First-principles data

Formula & Symmetry & Method & Result & observed \\
\hline
MgAlSiN3 & Cc & hybrid DFT (HSE06) & calculated minimum vertical gap between the valence and conduction bands 5.83 eV; D$_{calc}$ 3.20 g/cm³; decomposition energy ΔE$_{d}$ (compound minus competing phases) 1 meV atom⁻¹ & - \\
Cs2RbAg3P2 & R-3m & DFT (r2SCAN) & D$_{calc}$ 4.89 g/cm³; decomposition energy ΔE$_{d}$ (compound minus competing phases) 30 meV atom⁻¹; cohesive energy 2.57 eV/atom & - \\
N-phase NaNbO$_{3}$ & - & hybrid DFT (HSE06) & formation energy per atom -2.59 eV/atom & NaNbO3 (Pbcm): formation enthalpy -1315.9 kJ/mol, or -2.7277 eV/atom (298 K) \\
CoNiBe$_{2}$ & Fm$\bar{3}$m & DFT (PBE) & D$_{calc}$ 6.43 g/cm³; decomposition energy ΔE$_{d}$ (compound minus competing phases) -29 meV atom⁻¹; cohesive energy 4.72 eV/atom; DOS at E$_{F}$ 0.38 per eV per atom & - \\
La$_{3}$CuSiS$_{7}$ & P6$_{3}$ & DFT (r2SCAN) & ε$_{∞}$ (r2SCAN) 6.51 & - \\
CsFe2F7 & Cmcm & r²SCAN+U & net spin moment 0.00 μB/atom & - \\
Mn$_{2}$OCl$_{2}$ & Fddd & r²SCAN+U+rVV10 & largest local moment 4.07 μ_B; net magnetization 0.00 T; FM stabilisation energy against the most favourable competing order -69 meV per magnetic atom & - \\
IrAsTe & P2$_{1}$3 & r²SCAN+D4 & D$_{calc}$ 11.10 g/cm³; decomposition energy ΔE$_{d}$ (compound minus competing phases) -63 meV atom⁻¹ & IrAsTe (pyrite type, Pa-3): density 11.19 g/cm³ (298 K, X-ray density) \\